formula & case & method & remark & free-surface segregation energy from a substitutional site in bulk Mo (negative if bound) (solute on the Mo fracture surface) [eV] \\
\hline
solute Zn at the Mo(110)/bcc-Ta(110) CSL heterointerface & A = 0.63 nm² per solute, coincidence lattice of 9:8 surface meshes, azimuthal rotation 19.5°, Ta strained by 1.1% and 1.1% & r2SCAN & not checked against measurements; an idealized interface, with no sites tried inside the Ta; an atom of the conductor has entered the other material & -1.79 \\